Task: estimate the LDA result for MnFePdPt (Pmm2) (remark: not the ground state).
Answer: electronic DOS in a window of about ±0.2 eV centered on the Fermi energy 1.082 states/eV per atom, mean magnitude of the group velocity on the Fermi surface 2.847 10⁵ m/s, spin polarisation near the Fermi level -12.06 % and largest local magnetic moment (spin contribution) 3.291 Bohr magnetons

Task: estimate the LDA result for NbP (Fm-3m, no. 225).
Answer: electronic DOS in a window of about ±0.2 eV centered on the Fermi energy 0.715 states/eV per atom, mean magnitude of the group velocity on the Fermi surface 6.819 10⁵ m/s and relative energy vs. the I41md polymorph 409.9 meV per atom

Q: What does GGA-PBEsol give for cubic perovskite SrNbO3 (Pm-3m, no. 221)?
A: The electronic DOS in a window of about ±0.2 eV centered on the Fermi energy is 0.248 states/eV per atom.

Q: What does WC give for Au (Fm-3m, no. 225)?
A: The electronic DOS in a window of about ±0.2 eV centered on the Fermi energy is 0.294 states/eV per atom and the mean magnitude of the group velocity on the Fermi surface is 13.14 10⁵ m/s.

Task: estimate the r²SCAN result for orthorhombic CrB.
Answer: electronic DOS in a window of about ±0.2 eV centered on the Fermi energy 0.604 states/eV per atom and mean magnitude of the group velocity on the Fermi surface 3.608 10⁵ m/s

Q: What does r²SCAN give for ThOs2B2 (Fddd, no. 70) (under biaxial strain of +1% in the (010) plane)?
A: The electronic DOS in a window of about ±0.2 eV centered on the Fermi energy is 0.279 states/eV per atom, the strain energy E_s is 3.595 meV per atom and the average in-plane normal stress (+ tensile, − compressive) is 3.761 GPa.

Task: estimate the LDA result for YCo2Ge2 (I4/mmm, no. 139).
Answer: electronic DOS in a window of about ±0.2 eV centered on the Fermi energy 0.624 states/eV per atom

Task: estimate the WC result for NbN (P63mc, no. 186).
Answer: electronic DOS in a window of about ±0.2 eV centered on the Fermi energy 0.296 states/eV per atom and mean magnitude of the group velocity on the Fermi surface 3.214 10⁵ m/s

Task: estimate the RPBE result for HfW3C4 (P-43m, no. 215).
Answer: electronic DOS in a window of about ±0.2 eV centered on the Fermi energy 0.497 states/eV per atom

Q: What does GGA-PBEsol give for VRuO4 (Cmmm, no. 65) (under biaxial strain of +1% in the (001) plane)?
A: The electronic DOS in a window of about ±0.2 eV centered on the Fermi energy is 0.564 states/eV per atom, the strain energy E_s is 2.572 meV per atom and the average in-plane normal stress (+ tensile, − compressive) is 4.539 GPa.

Q: What does PW91 give for CdPbPF (P-6m2, no. 187) (at the lattice parameters of CdHgPF)?
A: The electronic DOS in a window of about ±0.2 eV centered on the Fermi energy is 0.365 states/eV per atom and the mean magnitude of the group velocity on the Fermi surface is 7.751 10⁵ m/s.

Q: What does r²SCAN give for NiB (Pm-3m, no. 221)?
A: The electronic DOS in a window of about ±0.2 eV centered on the Fermi energy is 0.403 states/eV per atom.

Q: What does LAK give for ordered Ge0.25Sn0.75 (C2/m, no. 12) (at a pressure of 2 GPa)?
A: The electronic DOS in a window of about ±0.2 eV centered on the Fermi energy is 0.029 states/eV per atom.

Task: estimate the LAK result for Zr2Nb3CN4 (Immm, no. 71) (at the lattice parameters of Ti2Nb3CN4).
Answer: electronic DOS in a window of about ±0.2 eV centered on the Fermi energy 0.346 states/eV per atom

Task: estimate the GGA-PBE result for VSnZrSe6 (P3m1, no. 156).
Answer: electronic DOS in a window of about ±0.2 eV centered on the Fermi energy 0.367 states/eV per atom, spin polarisation near the Fermi level 62.41 % and largest local magnetic moment (spin contribution) 1.838 Bohr magnetons

Q: What does MS2 give for NbC (F-43m, no. 216)?
A: The electronic DOS in a window of about ±0.2 eV centered on the Fermi energy is 0.447 states/eV per atom and the mean magnitude of the group velocity on the Fermi surface is 5.785 10⁵ m/s.

Q: What does WC give for ordered PtGe0.25Si0.75 (Pm, no. 6) (uniaxial strain ∥ [010]: -1.6%)?
A: The electronic DOS in a window of about ±0.2 eV centered on the Fermi energy is 0.248 states/eV per atom.

Q: What does MS2 give for TaNBr (Cmmm, no. 65)?
A: The electronic DOS in a window of about ±0.2 eV centered on the Fermi energy is 0.425 states/eV per atom.

Task: estimate the GGA-PBE result for TiRh (P4/mmm, no. 123) (under biaxial strain of -2% in the (110) plane).
Answer: electronic DOS in a window of about ±0.2 eV centered on the Fermi energy 1.267 states/eV per atom, mean magnitude of the group velocity on the Fermi surface 3.487 10⁵ m/s, strain energy E_s 9.199 meV per atom and average in-plane normal stress (+ tensile, − compressive) -4.900 GPa

Q: What does optB88-vdW give for TaNbCN (Cm, no. 8) (uniaxial strain ∥ [100]: +1.2%)?
A: The electronic DOS in a window of about ±0.2 eV centered on the Fermi energy is 0.526 states/eV per atom, the mean magnitude of the group velocity on the Fermi surface is 3.325 10⁵ m/s, the strain energy E_s is 2.045 meV per atom and the longitudinal stress in uniaxial tension (+) or compression (−) is 4.761 GPa.

Task: estimate the GGA-PBE result for TiTa2NbC4 (Cm, no. 8) (under biaxial strain of -1.5% in the (010) plane).
Answer: electronic DOS in a window of about ±0.2 eV centered on the Fermi energy 0.311 states/eV per atom, strain energy E_s 10.28 meV per atom and average in-plane normal stress (+ tensile, − compressive) -10.20 GPa

Task: estimate the GGA-PBEsol result for Ni3Ga4 (C2/m) (+1.5% shear strain between [010] and [100]).
Answer: electronic DOS in a window of about ±0.2 eV centered on the Fermi energy 0.460 states/eV per atom, strain energy E_s 0.330 meV per atom and shear stress component 0.499 GPa

Q: What does GGA-PBEsol give for Ru2CuNi (Pmmm, no. 47) (under biaxial strain of -1.5% in the (001) plane)?
A: The electronic DOS in a window of about ±0.2 eV centered on the Fermi energy is 1.121 states/eV per atom, the mean magnitude of the group velocity on the Fermi surface is 3.390 10⁵ m/s, the strain energy E_s is 4.177 meV per atom and the average in-plane normal stress (+ tensile, − compressive) is -3.795 GPa.

Task: estimate the LDA result for ordered Zr0.5Ti0.5N (P-6m2, no. 187) ((0001)-plane biaxial strain: +1.5%, cell clamped out of plane).
Answer: electronic DOS in a window of about ±0.2 eV centered on the Fermi energy 0.258 states/eV per atom, strain energy E_s 9.930 meV per atom and average in-plane normal stress (+ tensile, − compressive) 10.12 GPa

Q: What does GGA-PBEsol give for PdCo2RuGe2 (P-6m2) (at 10 GPa)?
A: The electronic DOS in a window of about ±0.2 eV centered on the Fermi energy is 1.065 states/eV per atom, the spin polarisation near the Fermi level is -29.44 % and the largest local magnetic moment (spin contribution) is 0.630 Bohr magnetons.

Task: estimate the GGA-PBEsol result for NbMoN2 (P-3m1, no. 164) (under biaxial strain of +3% in the (11-20) plane).
Answer: electronic DOS in a window of about ±0.2 eV centered on the Fermi energy 0.426 states/eV per atom, strain energy E_s 38.72 meV per atom and average in-plane normal stress (+ tensile, − compressive) 19.71 GPa

Task: estimate the r²SCAN result for Ru2CoNi (P3m1, no. 156) (at the lattice parameters of Ru2IrNi).
Answer: electronic DOS in a window of about ±0.2 eV centered on the Fermi energy 1.045 states/eV per atom, spin polarisation near the Fermi level -22.38 % and largest local magnetic moment (spin contribution) 1.977 Bohr magnetons

Q: What does RPBE give for Ti4Ir5Ni (P4/mmm) (remark: doubtful)?
A: The electronic DOS in a window of about ±0.2 eV centered on the Fermi energy is 0.904 states/eV per atom and the largest local magnetic moment (spin contribution) is 0.139 Bohr magnetons.

Task: estimate the GGA-PBEsol result for MnFeNi2 (Pmmm, no. 47) (uniaxial strain ∥ [001]: -3.6%).
Answer: electronic DOS in a window of about ±0.2 eV centered on the Fermi energy 1.097 states/eV per atom, spin polarisation near the Fermi level -9.10 % and largest local magnetic moment (spin contribution) 3.058 Bohr magnetons

Q: What does revPBE give for NbWMo3 (Fmm2) (+1% biaxial strain in the (001) plane)?
A: The electronic DOS in a window of about ±0.2 eV centered on the Fermi energy is 0.525 states/eV per atom and the average in-plane normal stress (+ tensile, − compressive) is 3.813 GPa.

Q: What does RPBE give for ZrS2 (Fm-3m, no. 225) (remark: doubtful)?
A: The electronic DOS in a window of about ±0.2 eV centered on the Fermi energy is 0.106 states/eV per atom.

Experimentally, MnSi (P213) has an ordered moment of 0.4 μB (B20, for Mn, approximate, low-temperature helical phase).
Q: What does revTPSS give for B20 MnSi (P213)?
A: The electronic DOS in a window of about ±0.2 eV centered on the Fermi energy is 0.517 states/eV per atom, the spin polarisation near the Fermi level is -72.76 % and the largest local magnetic moment (spin contribution) is 1.059 Bohr magnetons.